| Crystal | Space group | Case | Functional | Remark | Result |
|---|---|---|---|---|---|
| ZrMo2N3 | P6_322 | - | PET-OMat-S (machine-learned potential) | without LO-TO splitting | top zone-centre optical mode 547 cm-1 |
| Hg2STe | P3m1 | - | Stillinger-Weber (force field) | without LO-TO splitting | top zone-centre optical mode 329 cm-1 |
| rhombohedral perovskite cesium germanium chloride | - | +0.75% axial strain in the [1-100] direction | rSCAN | - | elastic strain energy 0.005 meV atom⁻¹; axial stress under uniaxial loading (tensile positive) 0.106 GPa |
| Sn2Pb3SeTe4 | Cm | - | GGA-PBEsol | - | average Pb-site bond length (first coordination sphere) 3.171 Å |